Calculated properties

* RuIr4 [I4/m, no. 87], (100) surface plane, 6.0 Å film: MGGAC density of states N(E) averaged over approximately EF ± 0.2 eV 1.377 states/eV per atom
* Nb4GaGe [P4/mcc, no. 124], (101) surface plane, 4.0 Å film: r²SCAN density of states N(E) averaged over approximately EF ± 0.2 eV 0.896 states/eV per atom
* SrTa4O11 [P6322], Pd substituting for Ta (site 1 of 2), 1 in 8: SevenNet-l3i5 (machine-learned potential) substitution energy 10.59 eV
* Ga6Se5S [Cm], sheet, 1 layer: rVV10 cleaving energy 0.33 J m⁻²
* Ti4Co7Ge3Si3 [R3m, no. 160]: LDA density of states N(E) averaged over approximately EF ± 0.4 eV 0.751 states/eV per atom
* H2Ti6O13 [C2/m, no. 12], neutral vacancy on the Ti sublattice (V_Ti) (site 3 of 3), 42-atom cell: r²SCAN (remark: doubtful: two programs disagree under PBEsol) total magnetic moment per cell 2 Bohr magnetons, highest spin magnetic moment among all atomic sites 0.615 Bohr magnetons
* ordered Ge0.6Si0.4 [I4_1/amd, no. 141], neutral H interstitial defect (H_i), 30-atom cell, Si-rich: LDA (remark: doubtful: it includes the strain energy of another functional's geometry) energy of formation 1.26 eV
* TiMo3Se8 [Pmm2, no. 25], neutral antisite Ti on the Mo sublattice (Ti_Mo) (site 3 of 3), 48-atom cell, from the pure elements: LDA (remark: doubtful: it includes the strain energy of another functional's geometry) energy of formation -0.67 eV